First-principles data

## AlGa2InO6 (R3, rhombohedral), substitutional Pb impurity at the In site (Pb_In), 1 in 4
DFT (PBEsol) results
net μ_spin per cell: 0.924 μ_B
largest local magnetic moment (spin contribution): 0.230 μ_B

## PdPt3 (Pm-3m)
SevenNet-0 (machine-learned potential) results
compression modulus: 213 GPa

## TaW2MoS8 (P-6m2), As substituting for S (site 4 of 4), 1 in 24
PBE+D3(BJ) results
lattice parameter a: 3.185 Å
c-axis length: 24.27 Å
avg. dopant–NN distance (3 neighbors): 2.644 Å
lattice volume change on a per-atom basis: 0.389 %

## Bi3SbS6, neutral vacant Bi site (Va_Bi) (site 3 of 3) in a sheet, 30-atom cell
DFT (PBE) results
remark: doubtful
electron affinity χ: 5.36 eV

## RbLaCl4 (R-3m)
DFT (PBE) results
static εr: 10.3

## IrTi3Si4 (Pm, monoclinic), neutral vacant Ti site (Va_Ti) (site 2 of 3), 32-atom cell, from the pure elements
DFT (PBEsol) results
E_f: 1.64 eV

## PdSe2 (Pa-3), neutral Se vacancy, 24-atom cell, Pd-rich
DFT (PBEsol) results
E_f: 0.72 eV

## NaZnAs (P4/nmm), (100) surface, 4.1 Å film
vdW-DF-cx results
remark: doubtful: it includes the strain energy of another functional's geometry
surface energy σ: 0.72 J/m2

## SnP2O7 (P-1), F substituting for O (site 5 of 7), 1 in 28
DFT (PBE) results
net μ_spin per cell: 1 μ_B
largest local magnetic moment (spin contribution): 0.154 μ_B

## PdPtSi2 (Pmc2_1, orthorhombic), (010) surface, 6.0 Å film
WC results
DOS within ~0.2 eV of EF: 0.471 states/eV per atom

## rock-salt CdO, (110) surface, 6.6 Å film
r2SCAN meta-GGA results
DOS within ~0.2 eV of EF: 0.149 states/eV per atom

## Zn2Sn3O8 (P63mc)
SCAN results
calculated widest DOS gap near the Fermi level EF: 1.923 eV
calculated ε(lowest unoccupied) − ε(highest occupied): 1.923 eV

## orthorhombic LaScO3 (Pnma), (001) surface, 11.3 Å film
DFT (PBEsol) results
surface energy σ: 1.22 J/m2

## Ti2GeSi3 (C2), (100) surface, 8.4 Å film
r2SCAN meta-GGA results
work function Φ: 4.24 eV

## B2 MgY (Pm-3m), Ag substituting for Y, 1 in 16
DFT (PBE) results
DOS within ~0.4 eV of EF: 1.036 states/eV per atom

## Ta2YLaO8 (P2, monoclinic)
DFT (PBEsol) results
cell volume per atom: 12.8 Å³/atom

## Ga2TeSe (P3m1), sheet, 1 layer
PBE+D3(BJ) results
remark: doubtful
electron affinity χ: 4.17 eV

## chalcopyrite InLiTe2, substitutional Sn impurity at the In site (Sn_In), 1 in 8
DFT (PBEsol) results
remark: doubtful
substitution energy E_sub: 0.90 eV

## ZnP2O6 (C2/c), (001) surface, 4.7 Å film
DFT (PBE) results
ionization potential: 8.24 eV

## AlGaAs2 (Cm), (010) surface, 6.0 Å film
PBE+D3(BJ) results
remark: doubtful: it includes the strain energy of another functional's geometry
surface energy σ: 0.86 J/m2

## Ge3C (R3m, rhombohedral)
DFT-LDA results
DOS within ~0.2 eV of EF: 0.152 states/eV per atom
average band velocity magnitude at EF: 4.463 10⁵ m/s

## BiSb3Te6, neutral antisite Sb on the Te sublattice (Sb_Te) (site 4 of 6) in a sheet, 20-atom cell
DFT (PBEsol) results
remark: doubtful
net μ_spin per cell: 0.303 μ_B
largest local magnetic moment (spin contribution): 0.029 μ_B

## TiC (P6_3/mmc, hexagonal), neutral vacant Ti site (Va_Ti), 32-atom cell
r2SCAN meta-GGA results
mean outward displacement of first-shell atoms from the defect site: 0.107 Å
maximum atomic displacement in the host lattice: 0.124 Å

## β-Sn (I4_1/amd, tetragonal), (100) surface, 11.9 Å film
DFT (PBE) results
surface energy σ: 0.37 J/m2
measured: Sn (I41/amd): mean surface energy = 0.673 J/m² (at melting point, in vacuum, zero creep)

## ZrO2 (P4_2/nmc, tetragonal), (101) surface, 11.8 Å film
MACE-MPA-0 (machine-learned potential) results
surface energy σ: 0.93 J/m2
measured: ZrO2 (tetragonal, P42/nmc): mean surface energy = 0.9 J/m² (powder, nanostructure, surface enthalpy, nanocrystalline, area from XRD crystallite size, oxide melt solution calorimetry)

## TiO2 (P6_222, hexagonal)
GFN1-xTB (tight binding) results
calculated widest DOS gap near the Fermi level EF: 3.134 eV
calculated ε(lowest unoccupied) − ε(highest occupied): 3.134 eV
measured: TiO2 (anatase, I41/amd): band gap = 3.2 eV (bulk)

## Sn2HfS5Se (P3m1, trigonal), substitutional Sb impurity at the Se site (Sb_Se), 1 in 4
HSEsol results
remark: doubtful
net μ_spin per cell: 0.998 μ_B

## Mn2IrAu (P4/mmm), (110) surface, 4.0 Å film
MACE-MPA-0 (machine-learned potential) results
remark: not the ground state
surface energy σ: 1.51 J/m2

## PtHfSSe3 (Cm, monoclinic)
HSEsol results
calculated bandgap: 0.79 eV

## MoWTe4 (Cm, monoclinic), sheet, 2 layers
HSE06@PBE results
remark: doubtful
electron affinity χ: 3.43 eV

## TiZrO4 (I4_1/a, tetragonal)
SevenNet-l3i5 (machine-learned potential) results
formation energy: -3.17 eV/atom
measured: TiZrO4 (Pbcn): formation enthalpy = -2024.1 kJ/mol (298 K)

## Al4Cu2CoIr (Cmm2, orthorhombic), neutral vacant Al site (Va_Al) (site 3 of 3), 32-atom cell
r2SCAN meta-GGA results
DOS within ~0.4 eV of EF: 0.256 states/eV per atom